r2SCAN+rVV10 predicts that C2/c LaNbO4(110) on P3221 SiO2(01-11) has a shortest nearest-neighbour distance across the interface of 1.58 Å.